[DFT (r2SCAN)] MnPt2Se6, sheet: lattice constant a = 3.661 Å, lattice constant b = 18.93 Å, height between the outermost atoms = 2.738 Å